Within vdW-DF-C09, the neutral Ca vacancy in As1 Ca1 Cu1 (space group P31m, No. 157) (27-atom supercell, elemental reference states) (remark: doubtful: it includes the strain energy of another functional's geometry) is found to have an E_f of 3.97 eV. Within vdW-DF-C09, the neutral Se vacancy in Mo1 S3 Se1 Ta1 (space group R3m, No. 160) (24-atom supercell, elemental reference states) (remark: doubtful: it includes the strain energy of another functional's geometry) is found to have an E_f of 3.23 eV. perovskite lanthanum lutetium oxide was studied in GGA-PBEsol, where its a-axis lattice constant equals 5.983 Å, its cell length b equals 8.335 Å, its c-axis length equals 5.787 Å, its density ρ equals 8.329 g cm⁻³, its mean NN distance equals 2.230 Å and its mean La–neighbor distance (8 nearest neighbors) equals 2.640 Å. Si substituting for Al in AuAl (space group I4/mcm) (1 in 16) was studied in HSE06 hybrid DFT, where its N(E) within ~0.4 eV of E_F equals 0.213 states/eV per atom.